1. amorphous In-Zn mixed oxide with a molar In-to-Zn ratio of 2:1, O atom (bonded to 3 In; 3.18 Å from the defect) at interstitial H (charge +1; as a hydroxyl; nearest metals Zn at 2.3 Å, In at 2.6 Å, In at 2.6 Å, Zn at 2.6 Å and In at 2.9 Å): HSE06 on r²SCAN geometries (remark: such values missed their lab check; a learned potential made the glass) ¹⁷O quadrupole coupling C_Q (eQV_zz/h) 5.01 MHz
2. amorphous phase of In-Ga-Zn-O with 1:2:1 cation stoichiometry, O atom (bonded to 1 In and 2 Ga; 2.49 Å from the defect) at an O vacancy holding one H (charge -1; as H on metal; the missing O was bonded to 1 In, 2 Ga and 1 Zn; nearest metals Ga at 1.8 Å, In at 2.0 Å, In at 2.2 Å, Zn at 2.5 Å and In at 3.2 Å): HSE06 on r²SCAN geometries (remark: such values missed their lab check; a learned potential made the glass; the structure isn't a minimum in HSE06; metals trap two of the electrons, and in HSE06 such forms are almost never as stable as charge +1) ¹⁷O quadrupole coupling C_Q (eQV_zz/h) 5.42 MHz
3. amorphous In-Ga oxide (In:Ga = 2:1), O atom (bonded to 2 In and 1 Ga at 1.80 to 2.08 Å), defect-free, quenched sample 1: HSE06 on r²SCAN geometries (remark: such values missed their lab check; a learned potential made the glass) ¹⁷O quadrupole coupling C_Q (eQV_zz/h) 4.83 MHz
4. amorphous phase of In-Ga-Zn-O with 10:1:1 cation stoichiometry, O atom (neighbours Ga at 1.88 Å (which has 3 O), In at 2.10 Å (5 O), In at 2.14 Å (5 O); 2.59 Å from the defect) at an O vacancy holding one H (charge -1; as H on metal; the missing O was bonded to 3 In; nearest metals Ga at 1.6 Å, In at 2.1 Å, In at 2.1 Å, In at 2.2 Å and In at 3.9 Å): r²SCAN (remark: such values missed their lab check; a learned potential made the glass; it may ionize in a larger cell; metals trap two of the electrons, and in HSE06 such forms are almost never as stable as charge +1) ¹⁷O quadrupole coupling C_Q (eQV_zz/h) 4.71 MHz, EFG asymmetry parameter η 0.82
5. amorphous In-Zn mixed oxide with a molar In-to-Zn ratio of 1:2, O atom (bonded to 2 In and 1 Zn; to 3 In and 1 Zn without the defect; 3.18 Å from the defect) at an O vacancy holding one H (charge +1; as H on metal; the missing O was bonded to 3 In and 1 Zn; nearest metals Zn at 2.1 Å, In at 2.1 Å, In at 2.6 Å, In at 3.1 Å and In at 3.2 Å): LAK on r²SCAN geometries (remark: such values missed their lab check; a learned potential made the glass) ¹⁷O quadrupole coupling C_Q (eQV_zz/h) 4.13 MHz
6. amorphous InGaZnO4 (cooled at 3 K/ps), O atom (bonded to 2 In and 2 Ga; to 2 In and 1 Ga without the defect; 2.92 Å from the defect) at interstitial H (charge -1; as H on metal; nearest metals In at 1.8 Å, Ga at 2.7 Å, Zn at 2.9 Å, Ga at 2.9 Å and In at 2.9 Å): r²SCAN (remark: such values missed their lab check; a learned potential made the glass; usually not the lowest form at this charge; includes a lasting rearrangement of the glass) ¹⁷O quadrupole coupling C_Q (eQV_zz/h) -3.71 MHz, EFG asymmetry parameter η 0.54
7. amorphous phase of In-Ga-Zn-O with 3:1:1 cation stoichiometry, O atom (bonded to 3 In and 1 Zn; 3.98 Å from the defect) at interstitial H (charge +1; as a hydroxyl; nearest metals In at 2.4 Å, In at 2.8 Å, Zn at 2.8 Å, In at 2.8 Å and In at 2.9 Å): r²SCAN (remark: such values missed their lab check; a learned potential made the glass) ¹⁷O quadrupole coupling C_Q (eQV_zz/h) 2.37 MHz, EFG asymmetry parameter η 0.89
8. amorphous In-Ga-Zn oxide (In:Ga:Zn = 5:1:6), O atom (bonded to 1 In and 3 Zn; 2.80 Å from the defect) at an O vacancy holding two H (charge 0; as two H on metals; the missing O was bonded to 1 In and 3 Zn; nearest metals Zn at 1.9 Å, Zn at 1.9 Å, In at 2.1 Å, Zn at 2.2 Å and In at 3.6 Å): r²SCAN (remark: such values missed their lab check; a learned potential made the glass) ¹⁷O quadrupole coupling C_Q (eQV_zz/h) 2.26 MHz, EFG asymmetry parameter η 0.60
9. amorphous In-Ga-Zn oxide (In:Ga:Zn = 1:3:2), O atom (bonded to 1 In, 1 Ga and 1 Zn; 3.69 Å from the defect) at an O vacancy (charge +2; the missing O was bonded to 1 In, 1 Ga and 1 Zn; nearest metals In at 2.4 Å, Zn at 2.4 Å, Ga at 3.2 Å, Ga at 3.3 Å and In at 3.4 Å): LAK on r²SCAN geometries (remark: such values missed their lab check; a learned potential made the glass; includes a lasting rearrangement of the glass) ¹⁷O quadrupole coupling C_Q (eQV_zz/h) 5.07 MHz
10. amorphous In-Ga mixed oxide with a molar In-to-Ga ratio of 1:1, O atom (bonded to 2 In and 1 Ga; 3.60 Å from the defect) at interstitial H (charge -1; as a hydroxyl; nearest metals Ga at 2.4 Å, In at 2.6 Å, Ga at 2.9 Å, Ga at 3.0 Å and Ga at 3.1 Å): HSE06 on r²SCAN geometries (remark: such values missed their lab check; a learned potential made the glass; metals trap two of the electrons, and in HSE06 such forms are almost never as stable as charge +1; includes a lasting rearrangement of the glass) ¹⁷O quadrupole coupling C_Q (eQV_zz/h) 4.30 MHz
11. amorphous form of In2O3, O atom (bonded to 5 In at 2.10 to 2.64 Å), defect-free, melt-quenched sample 2: LAK on r²SCAN geometries (remark: such values missed their lab check; a learned potential made the glass) ¹⁷O quadrupole coupling C_Q (eQV_zz/h) 1.69 MHz
12. amorphous Ga-Zn mixed oxide with a molar Ga-to-Zn ratio of 1:2, O atom (bonded to 1 Ga and 2 Zn at 1.86 to 1.93 Å), defect-free, melt-quenched sample 2: r²SCAN with semicore states (remark: such values missed their lab check; a learned potential made the glass) ¹⁷O quadrupole coupling C_Q (eQV_zz/h) 3.77 MHz